DFT results

- trigonal Mg₂Zr₄CN (P3̄m1, #164), v_{N}⁰ center, simulation box of 32 atoms: HSE06 density of states within about 0.4 eV of the Fermi level 0.464 states/eV per atom